DFT results

α-quartz SiO2 [No. 154], F_i-F_O complex, charge -1, spin 1/2, about C1 symmetry, nucleus: O with 2 Si at 1.59 to 1.69 Å, 3.95 Å from the atom with the most spin
functional: HSE
remark: this charge is never the stable one
isotropic ¹⁷O hyperfine constant A_iso: -5.08 MHz
¹⁷O axial hyperfine parameter b with A∥ = a + 2b: -1.12 MHz
nuclear quadrupole coupling constant of ¹⁷O: -5.54 MHz
nuclear quadrupole coupling asymmetry η: 0.14
Voronoi atomic spin population ρ: 0.008 electrons
s contribution to the site's PAW-sphere spin magnetisation: 0.001 electrons

o-HfO2 [No. 29], Al_Hf defect, charge 0, spin 1/2, about C1 symmetry, nucleus: O with 1 Al at 1.98 Å and 2 Hf at 2.04 to 2.15 Å, 2.45 Å from the atom with the most spin
functional: r2SCAN on HSE06 geometries
remark: a lower, rearranged state exists; the electron may be partly the host's own; in a test radical the isotropic part was over 25% off the all-electron value
isotropic ¹⁷O hyperfine constant A_iso: -27.1 MHz
¹⁷O axial hyperfine parameter b with A∥ = a + 2b: -23.0 MHz